First-principles data

r2SCAN+U predicts that O6 Ti1 V1 Y2 (space group P2$_{1}$/c) has a Curie–Weiss temperature of -2.5 K.

r2SCAN predicts that Ag1 F6 Mg1 Ru1 (space group P-31c) has a Curie–Weiss temperature of -0.75 K.

r2SCAN predicts that Ag2 Cr2 S6 Si1 (space group C2/m) has a Curie–Weiss temperature of -133 K.

r2SCAN gives Cr1 O8 Rb3 (space group I-42m) a Curie–Weiss temperature of -0.75 K.